crystal, symmetry, system, observed, functional, remark, result
m-HfO2, -, "fluorine incorporated on the oxygen sublattice, on the O site with 3 Hf neighbours at a mean 2.08 Å, net spin 0 μB at charge +1 and 1 μB at charge 0", -, HISS, this method missed its lab check, donor level (1+/0) above Ev 6.30 eV; donor ionization energy (1+/0) 0.28 eV
cubic BAs, F-43m, Ni on B's site, -, G0W0@r²SCAN + r²SCAN relaxation energies, less sure for a partly filled d or f shell; not converged with the cell's size; not checked against measurements, donor level (1+/0) above Ev 0.36 eV
sapphire (Al2O3), -, interstitial nickel, -, hybrid DFT (HSE06), a lower state may be missing; less sure for a partly filled d or f shell; the host's gap may be too narrow; this method missed its lab check, transition level (0/2-) above Ev 7.39 eV; transition level (0/2-) below Ec 0.72 eV
bixbyite In2O3, -, "nickel incorporated on the indium sublattice, in its lowest form at each charge", -, DFT (r2SCAN), not checked against measurements, "donor level (1+/0) above Ev 0.95 eV; d(ET − EV)/dp, +1/0 level 15 meV/GPa; pressure coefficient of the (+1/0) transition level relative to the conduction band, as depth below the CBM 19 meV/GPa"
wurtzite BeO, P63mc, "Li on Be's site, in its lowest form at each charge", -, DD-r²SCAN, not checked against measurements, "donor level (1+/0) above Ev 1.18 eV; d(ET − EV)/dp, +1/0 level -8 meV/GPa; pressure coefficient of the (+1/0) transition level relative to the conduction band, as depth below the CBM 59 meV/GPa"
nitrogen-on-oxygen substitutional defect in amorphous indium-gallium-zinc oxide (In:Ga:Zn molar ratio of 3:1:1), -, "at an O site originally bonded to Ga at 1.87 Å, In at 2.18 Å, In at 2.25 Å, In at 2.30 Å", -, DFT (r2SCAN), "a learned potential made the glass; not checked against measurements, and a related check on crystals missed; one site in one model", transition level (1+/1-) above Ev 0.31 eV
added indium atom in amorphous SiO2 of normal density made by bond switching, -, mean over cells' lowest sites, -, HSE06 on r²SCAN geometries, not checked against measurements; the glass is a bond-switching model, transition level (3+/1+) above Ev 0.61 eV; donor level (1+/0) above Ev 5.89 eV
single Cu atom inserted into an organosilicate glass network (SiCOH) with a 2:3 ratio of methyl groups to Si atoms, -, mean over cells' lowest sites, -, DD-PBE0 on r²SCAN geometries, not checked against measurements; the glass is a bond-switching model, double donor level (2+/1+) above Ev 2.65 eV; transition level (1+/1-) above Ev 6.76 eV
AlN, -, "hydrogen–magnesium defect pair (H_i–Mg_Al), in its lowest form at each charge", -, hybrid DFT (HSE06), not checked against measurements, "donor level (1+/0) above Ev 0.12 eV; d(ET − EV)/dp, +1/0 level -4 meV/GPa; pressure coefficient of the (+1/0) transition level relative to the conduction band, as depth below the CBM 48 meV/GPa"
β-Ga2O3, C2/m, "Li on Ga's site next to interstitial H, in its lowest form at each charge", -, DFT (r2SCAN), not checked against measurements, "donor level (1+/0) above Ev 0.33 eV; d(ET − EV)/dp, +1/0 level -8 meV/GPa; pressure coefficient of the (+1/0) transition level relative to the conduction band, as depth below the CBM 53 meV/GPa"
monoclinic GaAl7N8, "Cm, monoclinic", "silicon incorporated on the nitrogen sublattice, an ordered alloy, on the 2a site with 3 Al + 1 Ga neighbours at a mean 1.91 Å", -, r²SCAN with HSE06 band edges + a polaron self-interaction correction, may be too deep; the host's gap may be too narrow; this method missed its lab check, acceptor ionization energy (0/1-) 2.92 eV; acceptor level (0/1-) below Ec 2.31 eV
rutile SnO2, -, interstitial cobalt, -, r²SCAN with HSE06 band edges, a lower state may be missing; less sure for a partly filled d or f shell; an unsure finite-size correction; the host's gap may be too narrow, triple donor level (3+/2+) above Ev 1.66 eV; triple donor level (3+/2+) below Ec 1.20 eV
extra Bi atom in fluorosilicate glass (SiOF) with 7% F, -, mean over cells' lowest sites, -, r²SCAN+rVV10 on r²SCAN geometries, not checked against measurements; the glass is a bond-switching model, double donor level (2+/1+) above Ev 1.62 eV; donor level (1+/0) above Ev 3.09 eV; acceptor ionization energy (0/1-) 5.78 eV
Zn on Ge's site in free-standing monolayer GeS (puckered), -, -, -, r²SCAN+rVV10 + spin-orbit coupling, an unsure charge correction; such values missed their lab check, double acceptor level (1-/2-) above Ev 2.50 eV; double acceptor level (1-/2-) below Ec -0.54 eV; vacuum-aligned ε(-1/-2) -2.84 eV
one additional Al atom in a densified amorphous SiO2 network, -, mean over cells' lowest sites, -, DFT (r2SCAN), not checked against measurements; the glass is a bond-switching model, transition level (3+/1+) above Ev 1.94 eV; donor level (1+/0) above Ev 4.31 eV
monoclinic As2Se3, P21/c, "Sb on Se's site, on the 4e site with 2 As neighbours at a mean 2.45 Å", -, G0W0@r²SCAN + r²SCAN+rVV10 relaxation energies, not converged with the cell's size; not checked against measurements, donor level (1+/0) above Ev 0.61 eV; acceptor ionization energy (0/1-) 1.11 eV
C, Fd-3m, "As on C's site next to a vacancy of C, in its lowest form at each charge", -, DFT (r2SCAN), -, "donor level (1+/0) above Ev 0.20 eV; d(ET − EV)/dp, +1/0 level -2 meV/GPa; pressure coefficient of the (+1/0) transition level relative to the conduction band, as depth below the CBM 7 meV/GPa"
C on Se's site in free-standing monolayer WSSe (Janus 2H), -, -, -, rev-vdW-DF2, such values missed their lab check, acceptor ionization energy (0/1-) 1.18 eV; acceptor level (0/1-) below Ec 0.57 eV; vacuum-aligned ε(0/-1) -4.46 eV; double acceptor level (1-/2-) above Ev 2.28 eV; double acceptor level (1-/2-) below Ec -0.53 eV; vacuum-aligned ε(-1/-2) -3.36 eV
4H-SiC, -, "vanadium incorporated on the silicon sublattice, on the quasi-cubic site of Si, net spin 1 μB at charge 0 and 2 μB at charge -1", -, hybrid DFT (HSE06), -, acceptor ionization energy (0/1-) 1.96 eV; acceptor level (0/1-) below Ec 1.18 eV
ZnO, -, aluminum incorporated on the zinc sublattice, "ZnO (P63mc): defect level below the conduction band = 53 meV (for Al, donor, dilute limit), defect level below the conduction band = 52 meV (for Al, donor, Zn site)", HSE06 + a hydrogenic model with r²SCAN's band mass, the host's gap may be too narrow; this method missed its lab check, donor level (1+/0) above Ev 2.51 eV; donor ionization energy (1+/0) 0.03 eV
"a-SiOₓ, x = 1.75, with a single Al interstitial", -, mean over cells' lowest sites, -, PBEsol on r²SCAN geometries, not checked against measurements; the glass is a bond-switching model, transition level (3+/1+) above Ev 0.05 eV; donor level (1+/0) above Ev 2.83 eV
Ir_Mo point defect in suspended monolayer 2H-MoTe2, -, -, -, hybrid DFT (HSE06), such values missed their lab check, double donor level (2+/1+) above Ev -0.18 eV; double donor level (2+/1+) below Ec 1.75 eV; vacuum-aligned ε(+2/+1) -5.39 eV; donor level (1+/0) above Ev 0.39 eV; donor ionization energy (1+/0) 1.17 eV; vacuum-aligned ε(+1/0) -4.82 eV
an extra Cu atom in amorphous HfO2, -, mean over cells' lowest sites, -, DD-PBE0 on r²SCAN geometries, not checked against measurements; a learned potential made the glass, double donor level (2+/1+) above Ev 2.52 eV
Cl-on-Se substitutional defect in suspended monolayer 2H-WSe2 subjected to 2% equibiaxial tension, -, -, -, rev-vdW-DF2, depends on the cell's size; a carrier spreads over the cell; such values missed their lab check, donor level (1+/0) above Ev 0.97 eV; donor ionization energy (1+/0) 0.40 eV; vacuum-aligned ε(+1/0) -4.43 eV
Te-I, -, substitutional chlorine impurity, -, r²SCAN+rVV10 with HSE06 band edges, "an unsure finite-size correction; spin-orbit coupling matters here, and is left out; a charge may not be stable; this method missed its lab check", donor level (1+/0) above Ev 0.40 eV; donor ionization energy (1+/0) 0.21 eV; acceptor ionization energy (0/1-) 0.46 eV; acceptor level (0/1-) below Ec 0.15 eV
Na_In defect in a free-standing InSe monolayer, -, -, -, dielectric-dependent range-separated hybrid r²SCAN, such values missed their lab check, double acceptor level (1-/2-) above Ev 2.74 eV; double acceptor level (1-/2-) below Ec 0.44 eV; vacuum-aligned ε(-1/-2) -4.20 eV
vacancy of Mo beside O on S's site in free-standing monolayer 2H-MoS2, -, -, -, dielectric-dependent range-separated hybrid r²SCAN, such values missed their lab check, donor level (1+/0) above Ev 0.21 eV; donor ionization energy (1+/0) 2.54 eV; vacuum-aligned ε(+1/0) -6.45 eV; acceptor ionization energy (0/1-) 1.48 eV; acceptor level (0/1-) below Ec 1.27 eV; vacuum-aligned ε(0/-1) -5.18 eV
cubic Dy2O3, -, interstitial fluorine, -, hybrid DFT (HSE06), a lower state may be missing; the host's gap may be too narrow; this method missed its lab check; 4f levels left out, acceptor ionization energy (0/1-) 0.51 eV; acceptor level (0/1-) below Ec 4.96 eV
monoclinic InGaZnO4, "P2/m, monoclinic", "rhodium incorporated on the gallium sublattice, with its cations ordered, net spin 0 μB at charge +2 and 1 μB at charge +1", -, hybrid DFT (HSE06), -, double donor level (2+/1+) above Ev 0.61 eV; double donor level (2+/1+) below Ec 2.41 eV
hexagonal BN, -, interstitial tungsten, -, hybrid DFT (HSE06), "a lower state may be missing; spin-orbit coupling matters here, and is left out; less sure for a partly filled d or f shell; the host's gap may be too narrow; this method missed its lab check", double donor level (2+/1+) above Ev 1.19 eV; double donor level (2+/1+) below Ec 4.33 eV; donor level (1+/0) above Ev 2.79 eV; donor ionization energy (1+/0) 2.73 eV
wurtzite GaN, P63mc, "P on N's site next to interstitial F, in its lowest form at each charge", -, hybrid DFT (HSE06), not checked against measurements, "transition level (3+/1+) above Ev 0.98 eV; d(ET − EV)/dp, +3/+1 level -14 meV/GPa; pressure coefficient of the (+3/+1) transition level relative to the conduction band, as depth below the CBM 52 meV/GPa"
Ge, -, substitutional nickel impurity, "Ge (Fd-3m): defect level above the valence band = 0.223 eV (for Ni, substitutional, single acceptor 0/-, p-type, DLTS)", G0W0@r²SCAN + r²SCAN relaxation energies, "an unsure finite-size correction; spin-orbit coupling matters here, and is left out; less sure for a partly filled d or f shell; not converged with the cell's size; not checked against measurements", acceptor ionization energy (0/1-) 0.36 eV